Computed values

Calculations on rhombohedral Y<sub>8</sub>Ge<sub>3</sub>CTe<sub>4</sub> (space group R-3m, rhombohedral) with r2SCAN+rVV10 yield a DOS at the Fermi level (SOC included) of 0.09 per eV per atom. With r2SCAN+rVV10, we obtain for rhombohedral PaAg<sub>6</sub>Cl<sub>12</sub> (space group R-3, rhombohedral) a DOS at the Fermi level (SOC included) of 0.48 per eV per atom. With r2SCAN, we obtain for orthorhombic Zr<sub>5</sub>Hf (space group Cmmm, orthorhombic) a DOS at the Fermi level (SOC included) of 1.44 per eV per atom and an E<sub>coh</sub> (SOC) of 5.59 eV/atom. Calculations on hexagonal In<sub>3</sub>IrNi<sub>2</sub>Mg<sub>3</sub> (space group P-62m, hexagonal) with r2SCAN yield a DOS at the Fermi level (SOC included) of 0.41 per eV per atom. Calculations on CaLa2Sb2 (space group P4/mbm) with r2SCAN+rVV10 yield a DOS at the Fermi level (SOC included) of 0.30 per eV per atom. Calculations on orthorhombic IrPaSi<sub>2</sub> (space group Cmcm, orthorhombic) with r2SCAN yield a DOS at the Fermi level (SOC included) of 0.69 per eV per atom. Calculations on Ni2IrCu (space group Pmm2) with r2SCAN yield a DOS at the Fermi level (SOC included) of 1.07 per eV per atom and an E<sub>coh</sub> (SOC) of 4.81 eV/atom. Calculations on tetragonal AuPd<sub>6</sub>Pu (space group P4/mmm, tetragonal) with r2SCAN yield a DOS at the Fermi level (SOC included) of 0.65 per eV per atom.